Calculations on P63/mmc Ho(0001) on P63mc AlN(0001)A with r²SCAN+rVV10 with HSE06 band edges (remark: this method failed a lab check: a barrier's change between two metals on one substrate; 4f levels left out) yield a Φ_Bn of 2.90 eV and a Φ_Bp of 2.74 eV.
Calculations on hexagonal LaZn5(10-10) on top of cubic Ge(110), lattice match 3 with r²SCAN+rVV10 with HSE06 band edges (remark: this method failed a lab check: a barrier's change between two metals on one substrate) yield a Φ_Bn of 0.641 eV and a Φ_Bp of 0.0302 eV.